| Crystal | Symmetry | System | Method | Remark | Result | measured |
|---|---|---|---|---|---|---|
| Zr4TaN4 | I4/m | - | PBEsol | - | average DOS within approximately ±0.2 eV of the Fermi level 0.314 states/eV per atom | - |
| Cd3HgS4 | #160 | - | PBEsol | - | median energy of optical excitations 4.540 eV | - |
| CaPb3 | #221 | - | HSE06 | - | calculated Eg 0.0 eV | band gap 0 eV (L1_2, a metal, no gap) |
| Cu3IrAl8 | #221 | - | PET-OMat-S (machine-learned potential) | without LO-TO splitting | ω_max(Γ) 334 cm^-1 | - |
| Mo5Ge | Cmmm | - | SevenNet-l3i5 (machine-learned potential) | - | formation enthalpy 0.0 eV atom⁻¹ | - |
| Au3NbTe4 | #111 | - | HSE06 | - | calculated Eg 0.0 eV | - |
| Ti4FeCo3 | #139 | I4/mmm ordered phase, 42% dissimilar pairs | PET-OMat-S (machine-learned potential) | - | formation enthalpy -0.4 eV atom⁻¹ | - |
| MgScGa6 | #123 | - | PBEsol | - | average DOS within approximately ±0.2 eV of the Fermi level 0.480 states/eV per atom | - |